* RuIrTe4 [P2/m]: r²SCAN 4d orbital population per Ru atom (occupied states) 7.4, centre of gravity of the occupied Ru 4d states with respect to the Fermi energy -2.91 eV, 5d orbital population per Ir atom (occupied states) 8.0, centre of gravity of the occupied Ir 5d states with respect to the Fermi energy -3.73 eV, 5s orbital population per Te atom (occupied states) 1.8, centre of gravity of the occupied Te 5s states with respect to the Fermi energy -12.75 eV